Simulation summary

[GGA-PBEsol] GaAlNAs in P3m1, (11-20) surface, 7.1 Å film: mean distance to the nearest neighbour = 2.002 Å, distance between the film's outermost nuclei = 6.643 Å, shortest distance between two atoms = 1.811 Å
[GGA-PBE] InGaAsSb in R3m, Sn substituting for In, 1 in 7 (remark: doubtful): density of states within about 0.4 eV of the Fermi level = 0.142 states/eV per atom
[r²SCAN] Ga3Al2As2P3 in Cm (remark: doubtful: it includes the strain energy of another functional's geometry): energy of mixing from Ga3Al2P5 and Ga3Al2As5 in the Cm structure = 11.87 meV/atom
[PET-OMAD-S (machine-learned potential)] TiMoN2 in P-6m2: shear modulus (Hill average) = 159.8 GPa, Young's modulus (Hill average) = 406.2 GPa, elastic constant C11 = 505.6 GPa, elastic constant C12 = 193.1 GPa, elastic constant C13 = 183.0 GPa, elastic constant C33 = 527.9 GPa
[GGA-PBEsol] AlF5Fe in Immm, No. 71: energy of formation = -2.8 eV per atom
[GGA-PBEsol] CdZnO2 in P3m1, neutral Cd vacancy (site 2 of 3), 36-atom cell (remark: doubtful: the moment doesn't fit the electron count, so bands are partly filled on this k-mesh): computed gap between filled and empty levels = 0.000 eV
[GGA-PBEsol] CdIn2Se4 in I-42m, No. 121: computed band gap = 0.6 eV [lab value: CdIn2Se4 (phase not stated): band gap = 1.55 eV (298 K)]
[LDA] NbSe8W3 in Pmm2, No. 25 (remark: doubtful): density of states within about 0.4 eV of the Fermi level = 0.267 states/eV per atom
[PET-OMat-S+D3(BJ) (machine-learned potential)] Rb2Au2ICl5 in P1: energy of formation = -1.2 eV per atom
[GGA-PBEsol] C15 Cr2Nb in Fd-3m, No. 227, substitutional tungsten impurity at the chromium site (WCr), 1 in 16: lattice constant a = 6.908 Å, mean distance from the doped site to its 6 nearest neighbours = 2.510 Å, change in volume per atom = 1.693 %
[HSE06@PBE] Mg2SSe in R3m, No. 160, (11-20) facet, 10.1 Å film: computed band gap = 3.9 eV
[LDA] SSe3Sn2, free-standing 2D crystal: electron affinity = 5.6 eV